(10$\bar{1}$0)-oriented Sc$_6$FeTe$_2$ surface (P$\bar{6}$2m, no. 189) by DFT (r2SCAN) → WF 3.23 eV